Simulation summary

[r2SCAN+rVV10 with HSE06 band edges] 1L-WSi2N4 in contact with tantalum disulfide (remark: this method failed a lab check: a barrier's change between two contacts, against spectra): electron Schottky barrier = 2.37 eV, hole Schottky barrier = 0.324 eV
[r2SCAN+rVV10] WTe3O12 (R-3c): mean atomic volume = 11.6 Å3/atom
[DFT-r2SCAN] (010) Ta2N3F surface (Amm2): IP = 7.71 eV
[r2SCAN+rVV10] lead(II) oxide (100)/niobium pentoxide (100): work of interfacial separation = 0.369 J m-2, minimum interfacial distance = 3.06 Å, interfacial dipole = 0.0455 eV